{"compound": "gas-phase ligand exchange between WH2Br3 and BH3 to form WH3Br2 and BH2Br", "method": "ωB97X-D3(BJ)", "internuclear separation of the reacting W–Br bond in the first reactant [Å]": 2.41, "Mayer bond order in reactant 1 of the W–Br bond involved in the reaction": 1.13, "Hirshfeld partial charge on the W atom of the first reactant [e]": 0.35, "length of the reacting B–H bond in the second reactant [Å]": 1.20, "Mayer bond order of the reacting B-H bond in the second reactant": 0.98, "Hirshfeld (stockholder) charge of boron in the second reactant [e]": 0.18}
{"compound": "wurtzite aluminium nitride", "system": "complex formed by Zn replacing Al and Ga replacing Al, net charge +1, S = 1 spin state, roughly Cs-symmetric", "method": "r2SCAN on HSE06 geometries", "sum of Al atomic spin populations [electrons]": 0.01, "sum of Ga atomic spin populations [electrons]": 0.00, "sum of N atomic spin populations [electrons]": 1.88, "sum of Zn atomic spin populations [electrons]": 0.11}
{"compound": "monoclinic HfO2", "space_group": "P21/c", "system": "Ca on Hf's site next to W on Hf's site, charge -1, spin 1/2, about C1 symmetry, nucleus: Hf with 7 O at 2.03 to 2.33 Å, 3.4 Å from the atom with the most spin", "method": "hybrid DFT (HSE06)", "remark": "hardly checked against measurements for such a metal; the isotropic part lacks core polarization", "¹⁷⁷Hf A-tensor eigenvalue of smallest magnitude [MHz]": 5.53, "principal component of A(¹⁷⁷Hf) with the second-largest magnitude [MHz]": 6.17, "¹⁷⁷Hf A-tensor eigenvalue of largest magnitude [MHz]": 8.15}
{"compound": "near-interface N_O in an a-Al2O3/a-InGa3Zn2O8 stack", "system": "site with 1 Ga, 2 In and 1 Zn neighbors in amorphous InGa3Zn2O8, 6.3 Å away from interface 1", "method": "HISS", "remark": "one site in one model; includes a wider rearrangement of the stack; a lower state of another sort isn't counted; not converged with the cell's size; an unsure charge correction; its depth differs with its charge; the same calculation in HSE06 missed its lab check", "spacing of the (q/q−1) and (q+1/q) charge transition levels, U_eff = ε(q/q−1) − ε(q+1/q), at q = +3 [eV]": 1.04}
{"compound": "the reaction Ti(CH3)Cl3* → Ti(CH3)Cl2* + Cl* on Al-terminated Al3Ti(110) precovered with 17.1 Al per nm²", "system": "1.4 nm² cell", "method": "optB88-vdW//rev-vdW-DF2", "remark": "the same calculation in rev-vdW-DF2 missed its lab check on clean surfaces' barriers; the clean surface was searched harder than the layer; DFT didn't follow the whole path; it binds differently on the clean surface", "coverage-induced shift of the transition-state energy from its clean-surface value, both relative to the gas phase [eV]": 1.23}
{"compound": "inward migration of atomic hydrogen at the (111) surface of molybdenum", "system": "initial state: most stable subsurface site down to 2.15 Å, final state: most stable site 2.15–4.3 Å deep, moving atom: the most weakly adsorbed of 8 H per cell (15.5 nm⁻²), others remain adsorbed", "method": "r2SCAN+rVV10 on rescaled rev-vdW-DF2 geometries", "remark": "not checked against measurements; the saddle leads to a state with another adatom moved", "overall activation barrier Ea (not ZPE-corrected) [eV]": 0.33}
{"compound": "free-standing (100) slab of tetragonal (P42/nmc) Hf0.5Zr0.5O2 with 8 cation layers", "system": "Miller indices referred to a 3.6 × 3.6 × 5.2 Å cell, alternating Hf and Zr planes, 1 O adsorbed as peroxide per 37 Å² cell on each surface", "method": "HSE06 on r2SCAN+rVV10 geometries", "remark": "not checked against measurements; it may have no barrier to the lower form; only metastable; the k-mesh can miss a band edge", "ionisation potential referenced to the higher of the two faces' vacuum levels [eV]": 7.12, "ionization potential (IP) at the face with the lower vacuum level [eV]": 7.09, "electron affinity χ on the side with the higher vacuum level [eV]": 2.18, "EEA on the low-vacuum-level side of the slab [eV]": 2.15, "calculated E_gap (counting any surface states) [eV]": 4.9}
{"compound": "glassy In2O3", "system": "O atom (bonded to 3 In; 2.85 Å from the defect) at interstitial H (charge -1; as a hydroxyl; nearest metals In at 2.5 Å, In at 2.6 Å, In at 2.7 Å, In at 2.8 Å and In at 2.9 Å)", "method": "DFT (r2SCAN)", "remark": "not checked against measurements; a learned potential made the glass; it may ionize in a larger cell; metals trap two of the electrons, and in HSE06 such forms are almost never as stable as charge +1; includes a lasting rearrangement of the glass; without the cell's charged background, about 0.2 eV higher per unit of positive charge; with the core hole its sign may differ", "ΔEB(O 1s, initial state) with respect to the pristine-film O average [eV]": -0.57, "change in the atom's initial-state O 1s binding energy on introducing the defect [eV]": 0.03}
{"compound": "conversion of 5 gaseous Ti(C6H6)2, 3 gaseous SiCl4 and 6 gaseous H2 into solid Ti5Si3, 10 gaseous C6H6 and 12 gaseous HCl", "method": "ωB97M-V with measured sublimation enthalpies and rev-vdW-DF2's formation energy of the solid", "remark": "this method missed its lab check", "reaction enthalpy at 298 K [eV]": -1.17}
{"compound": "alpha-gallium(III) nitride", "system": "complex formed by the Ga vacancy and S replacing N, charge +1, spin 3/2, about C3v symmetry, nucleus: S with 3 Ga at 2.29 Å, part of the defect, 3.04 Å from the atom with the most spin", "method": "DD-PBE0 on HSE06 geometries", "remark": "the ground state is unsure", "quadrupole coupling constant (QCC) eQV_zz/h for sulfur-33 [MHz]": -0.42, "atomic spin population (Voronoi partitioning) [electrons]": 0.111}
{"compound": "reaction of the F⁻ ion with SiH(SiH3)F-H (a cluster model of Si) in water that breaks the Si-H bond", "system": "microsolvated by 3 extra waters, 1 mol/L etchant, associative route", "method": "PBE0-D3(BJ)/SMD//B3LYP-D4", "remark": "this method missed its lab check; no saddle was found, so a constrained structure stands in for it", "first transition-state free energy referenced to the reactants at infinite separation (silicon–fluorine bond formation, 25 °C) [kJ/mol]": 31.9}
{"compound": "prereaction complex for gas-phase formation of Sn(CH3O)3(CH3) and CH4 from Sn(CH3O)2(CH3)2 and CH3OH by protonolysis", "system": "S = 0", "method": "ωB97X-D3(BJ)", "d(H–C) for the bond formed by the reaction [Å]": 3.41, "Mayer bond order of the new H–C bond made by the reaction": 0.00}
{"compound": "Si0.5Ge0.5(100), with OH on each dimer's Si and H on its Ge, on alternate sides of the row", "system": "band of the skeletal bend at Mo bonded to Cl and three O (one mode per cell) at the reacting site after the step O-H* + MoO2Cl2 → O-MoO2Cl* + HCl, 1.2 nm² cell", "method": "rev-vdW-DF2", "remark": "one random arrangement of the alloy; the product may have lower forms", "harmonic vibrational frequency [cm^-1]": 322}
{"compound": "HfSiO4 with an amorphous structure", "system": "reaction Hf-O + HBr → Hf-Br + H-O of one molecule with one Hf-O bond, one typical site: 2.11 Å bond, attacked Hf with 6 O neighbors, leaving O with 1 Si and 2 Hf neighbors, angles to the bond 92° and 135°", "method": "PBE0-D3(BJ) on r2SCAN+rVV10 geometries", "remark": "barely checked against measurements; a learned potential made the glass; probably about 0.2 eV too low, to judge by coupled cluster on molecules; the search is unsure in glasses with a metal; next to no barrier is left with zero-point energy; the attacked bond doesn't fully break", "energy barrier relative to the most stable pre-reaction complex at the bond [eV]": 0.04}
{"compound": "bulk BAs (F-43m) in which 1.56% of the boron sites are occupied by carbon (impurity density 5.7×10²⁰ cm⁻³)", "system": "without spin-orbit coupling, periodic arrangement of neutral dopant atoms, undoped bulk r2SCAN cell dimensions", "method": "HSE06 on r2SCAN geometries", "remark": "not checked against measurements", "energy shift of the top of the valence band on doping, with the cores of the host atoms lined up [eV]": -0.032, "fraction of spectral weight preserved at the valence band edge [%]": 99, "projection of the VBM state onto C [%]": 0.6, "doping-induced conduction band edge shift (aligned at the host cores) [eV]": -0.094, "Bloch character retained by the conduction band edge [%]": 91, "proportion of the CBM wavefunction residing on C [%]": 5.1}
{"compound": "cubic yttrium(III) oxide", "space_group": "No. 206", "system": "Cu replacing Y, charge +2, spin 1, on the Y site with 6 O at a mean 2.28 Å, about C1 symmetry, nucleus: O with 1 Cu at 1.89 Å and 3 Y at 2.35 to 2.77 Å, 3.0 Å from the atom with the most spin", "method": "hybrid DFT (HSE06)", "remark": "a lower, rearranged state exists", "PAW-sphere p spin population of the atom [electrons]": 0.034}